Calculated properties

[RS-DDH] HfZr2C3 (P3m1, No. 156), -1.6% biaxial strain in the (0001) plane: calculated min. direct gap = 0.701 eV
[DFT-HSE06] ordered Mg0.25Cd0.75S (C2/m, No. 12): calculated min. direct gap = 1.762 eV
[DFT-HSE06] AlBP2 (P-4m2), at 8 GPa: calculated min. direct gap = 1.413 eV
[DFT-HSE06] RbCaSbI6 (P312, No. 149): calculated min. direct gap = 3.277 eV
[B3LYP] ordered Mg0.8Zn0.2O (Immm, No. 71), at 6 GPa: calculated min. direct gap = 6.187 eV
[evGW0@r2SCAN] ordered Sn0.25Si0.75 (P-4m2, No. 115): calculated min. direct gap = 1.053 eV
[DFT-r2SCAN] ordered In0.5Al0.5P0.5As0.5 (Pmm2, No. 25), -2.4% biaxial strain in the (010) plane: calculated min. direct gap = 1.434 eV
[DFT-HSE06] NaMgSb (P4/nmm, No. 129): calculated min. direct gap = 1.714 eV
[DFT-HSE06] ilmenite-type ZnGeO3, +3% biaxial strain in the (11-20) plane: calculated min. direct gap = 4.208 eV
[rev-vdW-DF2] gamma-InSe (R3m), +3% uniaxial strain along [1-100], other dimensions held (remark: doubtful: the gap is so narrow that the bands may be crossed or inverted): calculated min. direct gap = 0.065 eV; vs observed: unstrained InSe (rhombohedral, R3m): smallest direct gap = 1.35 eV
[DFT-HSE06] MgPb5SSe5 (P2/m, No. 10), +4.5% biaxial strain in the (001) plane, other dimensions held: calculated min. direct gap = 1.107 eV, E_strained − E_unstrained = 33.28 meV atom⁻¹, avg. in-plane stress (+ = tension) = 3.788 GPa
[DFT-r2SCAN] K2CaMg2Te4 (C2/m, No. 12): calculated min. direct gap = 2.586 eV
[HSEsol] ordered Hf0.25Zr0.75Se1.5Te0.5 (P3m1, No. 156), +1.5% biaxial strain in the (0001) plane: calculated min. direct gap = 0.682 eV
[AK13] Au2O3 (Fdd2, No. 43): calculated min. direct gap = 1.597 eV
[r2SCAN+SOC] ordered Mg0.25Cd0.75Se (Pmm2, No. 25): calculated min. direct gap = 1.404 eV
[DSH] Zr3SSe5 (P3m1, No. 156), +1% biaxial strain in the (0001) plane: calculated min. direct gap = 1.835 eV